{"formula": "single layer Sn2STe of SnS type (upper: Sn and S, lower: Sn and Te)", "case": "in a form with no polar shift, on its own relaxed lattice", "xc": "DFT-LDA", "remark": "not checked against measurements; the gap closes away from the polar form, so it's sensitive to the k-mesh", "energy relative to the polar form [meV per 4-atom cell]": 58.05}
{"formula": "the reaction Rh(C2H4)2(acac)(g) + 3/14 CH3OH(g) → Rh(s) + 5/7 Hacac(g) + 17/7 C2H4(g) + 3/14 HCHO(g) + 4/7 CO(g)", "case": "Hacac: acetylacetone (enol), acac: acetylacetonate", "xc": "ωB97M(2) with measured sublimation enthalpies", "remark": "the same calculation in ωB97M-V missed its lab check", "reaction enthalpy at 298 K [eV]": 0.85}
{"formula": "β-Si3N4(0001) with 6.0 NH2 and 6.0 NH per nm²", "case": "band of the Si-N stretch of NH2 bonded to Si (2 modes per cell) at the reacting site after the step N-H* + Si(nPr)Cl3 → N-Si(nPr)Cl2* + HCl, 1.5 nm² cell", "xc": "DFT (PBEsol)", "remark": "such values missed their lab check in r2SCAN+rVV10; the product may have lower forms", "harmonic wavenumber (intensity-weighted mean) [cm-1]": 829}
{"formula": "otherwise uncovered germanium (001) surface with 2×1 periodicity", "case": "reaction SH* → S* + H* (decomposition of an adsorbed fragment; the group's H moves to a surface Ge atom that is bonded to its site, and its S atom bonds to a surface Ge atom that is two bonds from its site) at neighbouring atoms of two dimers in one row (Ge-SH and Ge-H), 2.56 nm² cell", "xc": "r2SCAN+rVV10", "zero-point correction to the activation barrier [eV]": -0.08}
{"formula": "bare Ta(110)", "case": "Ru atom (in C14H17Ru; bonded to 7 C, and to 3 Ta of the surface) of reacted Ru(EtCp)2 (split into C14H17Ru (on Ta) and H (on Ta)), coverage 0.81 per nm²", "xc": "RPBE ΔSCF on r2SCAN+rVV10 geometries", "remark": "its lab check passed, but had no case like this; its calibration, in a metal, may not carry over; other products may be lower; less sure for a transition metal in a compound", "core-level Ru 3d5/2 binding energy (from the Fermi level, calibrated to one measured line) [eV]": 279.65}
{"formula": "near-interface H interstitial at Al2SiO5 on GaN(0001)", "case": "1.8 Å into the GaN from interface 1, the Ga face, (0001), of GaN against Al2SiO5, bonded to 1 N at charge +1, bonded to 1 Ga at charge -1", "xc": "HSE06 hybrid DFT", "remark": "one site in one model; one charge is only metastable; the H stays a proton, with its electrons on the stack's own atoms; this method missed its lab check", "transition level above valence band of GaN (+1/0) [eV]": 3.31, "transition level below conduction band of GaN (+1/0) [eV]": -0.10, "transition level above valence band of amorphous Al2SiO5 (+1/0) [eV]": 4.10, "transition level below conduction band of amorphous Al2SiO5 (+1/0) [eV]": 1.62}
{"formula": "Q³ α-cristobalite SiO2(101) surface (4.9 SiOH nm⁻²)", "case": "band of the O-H stretch of hydrogen-bonded OH bonded to Si (one mode per cell) at the reacting site before the step O-Ru(C5H5)* + HCOOH → O-Ru(O2CH)* + CpH (earlier: RuCp2 binds at O-H and loses Cp as CpH), 1.6 nm² cell", "xc": "r2SCAN+rVV10", "remark": "not checked against measurements", "infrared intensity (per cell, field normal to the surface) [km/mol]": 19}
{"formula": "gaseous CH3F", "case": "name: fluoromethane", "xc": "G0W0@ωB97X-D3(BJ)//ωB97X-D3(BJ)", "binding energy of occupied level 1 (counted from the highest, with levels of like energy grouped) [eV]": 13.4, "binding energy of occupied level 2 (counted from the highest, with levels of like energy grouped) [eV]": 17.3, "binding energy of occupied level 3 (counted from the highest, with levels of like energy grouped) [eV]": 17.3}